MgO in #225, N_O center, charge state +1, total spin 1, approximate point group D3d; r²SCAN on HSE06 geometries; integrated spin density summed over all Mg sites: 0.05 electrons; integrated spin density summed over all N sites: 1.43 electrons; integrated spin density summed over all O sites: 0.52 electrons